Simulation summary

cubic PdCoSi (F-43m) / DFT-PBEsol / K0: 195 GPa